Calculated properties

- NiSmP [P6₃/mmc, #194]: r²SCAN volume 17.7 Å³/atom
- Cs₃PuO₄(OH)₂·3H₂O [C2/c, #15]: r²SCAN vibrational free energy F_vib at T = 50 K 148 meV/atom, vibrational free energy F_vib at T = 100 K 145 meV/atom, vibrational free energy F_vib at T = 200 K 132 meV/atom, vibrational free energy F_vib at T = 298 K 113 meV/atom, vibrational free energy F_vib at T = 600 K 24 meV/atom, vibrational free energy F_vib at T = 1000 K -140 meV/atom
- SrB2C2 [I4/mcm], electrons: r2SCAN + spin-orbit coupling (remark: The undoped crystal's own electrons and holes change the coefficient by 10 μV/K or more up to 10¹⁸ per cm³ at 600 K and up to 10¹⁹ at 900 K, and the second set's often at heavier doping and lower temperature too. Those values, of which some even have their sign reversed, hang on the gap, and on giving electrons and holes the same relaxation time. r2SCAN usually makes a gap too narrow. HSE06 gives these bands a gap of 0.85 eV) Seebeck coefficient at 900 K and a carrier concentration of 1e+18 cm⁻³ 16 uV/K, Seebeck coefficient at 900 K and a carrier concentration of 1e+19 cm⁻³ -203 uV/K, Seebeck coefficient at 900 K and a carrier concentration of 1e+20 cm⁻³ -261 uV/K, Seebeck coefficient at 900 K and a carrier concentration of 1e+21 cm⁻³ -113 uV/K
- AlAgP₂Se₆ [C2, #5]: r2SCAN+rVV10 and r2SCAN elastic constant C11 101 GPa, elastic constant C12 39.1 GPa, elastic constant C13 5.7 GPa, elastic constant C22 102 GPa, elastic constant C23 6.7 GPa, elastic constant C33 33.6 GPa
- ordered Hg₀.₂₅Zn₀.₇₅S [Pmn2₁, #31], T = 300 K: r²SCAN 50% thermal conductivity accumulation frequency 27 cm^-1, 90% thermal conductivity accumulation frequency 120 cm^-1
- Tb7MnBr12 [R-3]: r2SCAN+rVV10 average phonon wavenumber 108 cm^-1, θ_D (from mean phonon frequency) 207 K, maximum phonon gap 37 cm^-1, ZPE 20.0 meV/atom, heat capacity per unit mass at constant volume and 298 K 0.228 J g⁻¹ K⁻¹
- YMnTeO6 [C2/c], at 600 K: r2SCAN+U 50% thermal conductivity accumulation frequency 75 cm^-1, 90% thermal conductivity accumulation frequency 204 cm^-1
- Rb₆Si₂O₇ [P2₁/c, #14], negative charge carriers (e⁻): r2SCAN + spin-orbit coupling Seebeck coefficient at 300 K and a carrier concentration of 1e+18 cm⁻³ -387 uV/K, Seebeck coefficient at 300 K and a carrier concentration of 1e+19 cm⁻³ -198 uV/K, Seebeck coefficient at 300 K and a carrier concentration of 1e+20 cm⁻³ -60 uV/K